Calculated properties

Crystal	Space group	Case	Functional	Peak thermoelectric power factor per relaxation time at 300 K [×10¹⁰ W/(m K² s)]	Peak thermoelectric power factor per relaxation time at 600 K [×10¹⁰ W/(m K² s)]	Peak thermoelectric power factor per relaxation time at 900 K [×10¹⁰ W/(m K² s)]
RuAsP	Pmn2<sub>1</sub>	free holes	HSE06 + SOC	27	77	120